DFT results

ωB97X-D3(BJ) gives gaseous Si(OMe)3(Me-amd) (name: (N,N'-dimethylacetamidinato)trimethoxysilane) a shortest Si-O distance (center to ligand) of 1.625 Å, a longest Si-O distance (center to ligand) of 1.642 Å, a shortest Si-N distance (center to ligand) of 1.748 Å, a longest Si-N distance (center to ligand) of 2.699 Å, a N-Si-N angle of 56 degrees and a smallest N-Si-O angle of 85 degrees.